r²SCAN run on V5Si3N (space group P63/mcm) finished: volume = 11.8 Å³/atom
r²SCAN run on La8Au2Zn (space group No. 12) finished: volume = 31.2 Å³/atom